{"compound": "FrFeF6", "space_group": "R-3m, no. 166", "method": "r²SCAN", "cell volume per atom [Å³/atom]": 18.1}
{"compound": "TiCuAg", "space_group": "P63/mmc, no. 194", "method": "PET-OMAD-S (machine-learned potential)", "incompressibility [GPa]": 129}
{"compound": "Co3Ag2Cu3", "space_group": "P3m1, no. 156", "method": "PET-OMat-S (machine-learned potential)", "lowest Γ-point phonon frequency excluding acoustic modes (imaginary reported as negative) [cm^-1]": 31.78}
{"compound": "Sc3CuAl3Si2", "space_group": "P-62m, no. 189", "method": "GGA-PBEsol", "resistivity ρ at 300 K [uOhm cm]": 30.9}
{"compound": "LaYIr2Al", "space_group": "C2, no. 5", "method": "GGA-PBEsol", "cell volume per atom [Å³/atom]": 20.6}
{"compound": "CaNiN (calcium nickel nitride)", "space_group": "P42/mmc, no. 131", "method": "DFT-LDA", "E_form [eV/atom]": -0.95}
{"compound": "W2TiMoTe8", "space_group": "P-6m2, no. 187", "method": "OFR2", "remark": "doubtful: it includes the strain energy of another functional's geometry", "E_form [eV/atom]": -0.29}
{"compound": "Ta2WTi", "space_group": "Fm-3m, no. 225", "method": "OFR2", "cell volume per atom [Å³/atom]": 16.8}
{"compound": "Hf4InAl", "space_group": "P-6m2, no. 187", "system": "using the Sc4InAl cell parameters", "method": "r²SCAN", "average nearest-neighbor distance [angstrom]": 2.912, "average distance from the Hf site to its first coordination shell [angstrom]": 3.192}
{"compound": "ZrVSb", "space_group": "I4/mmm, no. 139", "method": "GGA-PBEsol", "C33 [GPa]": 236.1, "C44 [GPa]": 40.93, "Poisson's ratio (Voigt–Reuss–Hill average)": 0.337, "longitudinal sound velocity v_l (polycrystalline) [km/s]": 5.164, "polycrystalline shear wave velocity [km/s]": 2.562, "Debye temperature from elastic constants [K]": 321.0}
{"compound": "La2CF2", "space_group": "P-3m1, no. 164", "method": "rMGGAC", "remark": "doubtful", "hole effective mass m_h* harmonically averaged over directions [mₑ]": 3.791}
{"compound": "Ga3In2As4Sb", "space_group": "Cm", "method": "HISS", "calculated VBM–CBM gap [eV]": 1.11}
{"compound": "Rb2Ag2TiSe4", "space_group": "C222, no. 21", "method": "GGA-PBEsol", "E_form [eV/atom]": -0.92}
{"compound": "InPtPd2", "space_group": "P4/mmm, no. 123", "method": "r²SCAN", "E_form [eV/atom]": -0.47}
{"compound": "Cs2YbCl4", "space_group": "I4/mmm, no. 139", "system": "at 3 GPa", "method": "r²SCAN", "remark": "without LO-TO splitting", "ω_max(Γ) [cm^-1]": 306}
{"compound": "CsK3Cl4", "space_group": "Cmmm, no. 65", "method": "HISS+SOC", "calculated VBM–CBM gap [eV]": 6.86}
{"compound": "LuMn2Sb2", "space_group": "P-3m1", "method": "HSE", "E_form [eV/atom]": -0.53}
{"compound": "GaAlO2", "space_group": "R-3m, no. 166", "system": "uniaxial strain ∥ [1-100]: +2.4%, transverse dimensions constant", "method": "r²SCAN", "average nearest-neighbor distance [angstrom]": 1.936, "shortest Al–neighbor distance in the first coordination shell [angstrom]": 1.896, "largest Al–ligand distance in the first coordination shell [angstrom]": 1.921}
{"compound": "BaLaAgS3", "space_group": "Cmcm, no. 63", "system": "uniaxial strain ε = -3% along [001]", "method": "OFR2", "calculated direct gap E_g,dir [eV]": 2.193}
{"compound": "VRuAuZn", "space_group": "F-43m, no. 216", "method": "HSE", "net magnetization [μ_B/atom]": 0.50}
{"compound": "Zr2BTe", "space_group": "R-3m, no. 166", "method": "HSE", "remark": "without LO-TO splitting", "ω_max(Γ) [cm^-1]": 515}
{"compound": "Zr2PdSb3", "space_group": "P-4m2", "method": "r²SCAN", "average DOS within approximately ±0.2 eV of the Fermi level [states/eV per atom]": 0.472}
{"compound": "Al5P3Sb2", "space_group": "Imm2, no. 44", "method": "r²SCAN", "electron effective mass [mₑ]": 0.34}
{"compound": "AuAgIn4", "space_group": "P4/mmm, no. 123", "method": "HSE", "cell volume per atom [Å³/atom]": 24.2}